DFT results

Crystal, Symmetry, Method, Volume [Å^3/atom]
RuW3Ni2Co2Al8, Fmmm, r2SCAN, 13.1